WO3 [#14], N incorporated on the O sublattice (NO), site 4e (2 × W, mean bond length 1.97 Å) by r2SCAN → Bader charge on N for defect charge state q = +5 0.61 e, Bader charge on N for defect charge state q = -1 -1.13 e
reconstructed F-terminated a-Al2O3 surface, recoil ejection of AlF from the surface, collective kick of the AlF unit (shared ligands in) along the surface normal, outward, 3 Al–O and 1 F–Al bonds to the surface, Al at −2.74 Å relative to the highest atom, 1.11 nm² cell, 0 K by r2SCAN (remark: not checked against measurements; a learned potential made the glass) → unrelaxed binding energy of AlF (cost of removal as a neutral unit, all atoms fixed) 13.23 eV
amorphous In-Ga mixed oxide with a molar In-to-Ga ratio of 1:5, Ga atom (bonded to 5 O at 1.86 to 1.98 Å) (the higher in coupling of 2 such), quenched structure 7, no defects by r2SCAN (remark: such values missed their lab check; a learned potential made the glass) → ⁷¹Ga quadrupole coupling C_Q (eQV_zz/h) -13.6 MHz, quadrupolar asymmetry 0.84
uncovered (111) face of platinum, C atom (bonded to 3 H and N; one of 2 alike) of intact adsorbed SiMe3(NMe2), adsorbed at an areal density of 0.94/nm² by r²SCAN on r²SCAN+rVV10 geometries → Bader atomic charge q(C) in the electronic ground state 0.25 e, Bader atomic charge q(C) in the core-hole final state, hole charge counted -0.81 e, change in adsorbate Bader electron population from the ground state to the core-hole state (overestimates electron transfer) 0.42